Calculated properties

With HISS, we obtain for the oxygen interstitial (O_i) in the vicinity of the monolayer MoS2/a-HfO2 interface (0.4 Å into the monolayer MoS2 from interface 1, bonded to 3 Hf at charge +1, bonded to 3 Hf at charge -2, Fermi level at the VBM of monolayer MoS2, against O2 molecules) (remark: one site in one model; includes a wider rearrangement of the stack; the defect moves or rebonds away from this site; not converged with the cell's size; not checked against measurements) a defect formation energy E_f for q = 0 of -0.64 eV.
With rev-vdW-DF2, we obtain for CFO on Ru(0001) with 9.8 preadsorbed O atoms per nm² (surface cell area 1.02 nm²) (remark: this method missed its lab check on clean surfaces) a ΔE_form (ref. H2O(g), CH4(g), HF(g), H2(g)) of 1.96 eV.
With RPBE//rev-vdW-DF2, we obtain for Hf(CH3OH)(MeCp)2(NH) adsorbed on Hf/N-terminated HfN(100) (remark: the same calculation in rev-vdW-DF2 missed its lab check; a pose with a barely broken bond is lower; some starts fell apart, so it may be short-lived) a formation energy relative to Hf(s), CH4(g), H2O(g), NH3(g) and H2(g) of 14.46 eV.
With r²SCAN, we obtain for near-interfacial N_i defect in an a-SiO2/a-InGaZnO4 stack (1.8 Å into the amorphous InGaZnO4 from interface 2, bonded to 1 Ga + 2 O at charge +3, bonded to 1 In + 1 O + 1 Si + 1 Zn at charge -1, Fermi level at the VBM of amorphous InGaZnO4, against N2 molecules) (remark: one site in one model; includes a wider rearrangement of the stack; its depth differs with its charge; not checked against measurements) a defect formation energy E_f for q = -1 of 5.37 eV.
Calculations on Hf-for-Si substitution near the HfO2/Si(001) interface (2.7 Å into the Si from interface 2, the lower (001) face of Si against HfO2, at a site bonded to 4 Si, Fermi level at the VBM of Si, against hcp Hf and Si) with HISS (remark: one site in one model; a hybrid's energy for a metal is a doubtful reference; not checked against measurements) yield a defect formation energy E_f for q = -1 of 3.70 eV.
Calculations on SiHCl2 on Si-terminated Mo3Si(110) with 3.7 preadsorbed PF3 per nm² (surface cell area 1.35 nm²) with optB88-vdW//rev-vdW-DF2 (remark: the same calculation in rev-vdW-DF2 missed its lab check on clean surfaces) yield a formation energy taking HCl(g), SiH4(g) and H2(g) as reference states of -2.39 eV and a coverage-induced change in adsorption energy from the clean surface (positive if weaker) of 0.45 eV.
With HSE, we obtain for In on Hf's site near the interface of amorphous HfO2 on amorphous In3GaZn2O8 (5.7 Å into the amorphous HfO2 from interface 1, at a site bonded to 6 O, Fermi level at the VBM of amorphous In3GaZn2O8, against tetragonal In and hcp Hf) (remark: one site in one model; a hybrid's energy for a metal is a doubtful reference; not checked against measurements) a defect formation energy E_f for q = 0 of 8.65 eV and a defect formation energy E_f for q = -1 of 8.40 eV.
Calculations on CH3O adsorbed on Rh(211) with a precoverage of 9.4 CO nm⁻² (surface cell area 1.07 nm²) with rev-vdW-DF2 (remark: this method missed its lab check on clean surfaces) yield a formation energy taking CH4(g), H2O(g) and H2(g) as reference states of 0.97 eV and a coverage-induced change in adsorption energy from the clean surface (positive if weaker) of 0.57 eV.
With HSE, we obtain for interstitial F in amorphous In-Ga-Zn oxide (In:Ga:Zn = 3:1:1) (at a site where it rests at charge -1 as a fluoride ion, with F bonded to In at 2.20 Å, In at 2.25 Å, Zn at 2.26 Å, Fermi level at the conduction band minimum, against ½F2) (remark: a learned potential made the glass; not checked against measurements; one site in one model) an E^f (q = -1) of -2.62 eV.
With r2SCAN+rVV10//rev-vdW-DF2, we obtain for cyclo[CCHCHCHCHCH](ads) on Ir(100) (remark: the same calculation in rev-vdW-DF2 missed its lab check) a formation energy relative to CH4(g) and H2(g) of 5.08 eV.
Calculations on SiF2N(CH3)2 adsorbed on the Si-terminated Mo5Si3(110) surface with optB88-vdW//rev-vdW-DF2 (remark: the same calculation in rev-vdW-DF2 missed its lab check) yield a formation energy with gas-phase CH4, NH3, SiH4, HF and H2 molecules as reference of -2.70 eV.
With optB88-vdW//rev-vdW-DF2, we obtain for CCHCHCHC on the Al-terminated (110) surface of D0₂₃ ZrAl3 (remark: the same calculation in rev-vdW-DF2 missed its lab check) a formation energy relative to CH4(g) and H2(g) of 6.16 eV.